a-Al2O3/a-In3GaZn2O8 stack, added S atom (bonded to 4 Al at 2.33 to 2.45 Å; 0.4 Å into the amorphous Al2O3 from the interface) at an O vacancy with added S (charge 0; 0.4 Å into the amorphous Al2O3 from the interface) in a stack by hybrid DFT (HSE06) (remark: one small model of the interface; includes a wider rearrangement of the stack) => ground-state IAO charge of S -0.42 e